Simulation summary

Task: estimate the r2SCAN+U+rVV10 result for ZnCo2MnO4 (Pmn21) (remark: with a gain too small to trust).
Answer: spin-spiral period length 2π/q 34 Å, departure from collinearity between the closest mutually rotated neighbouring moments in the spiral 76 deg and magnitude of the spin-spiral wave vector q 106 ° per nm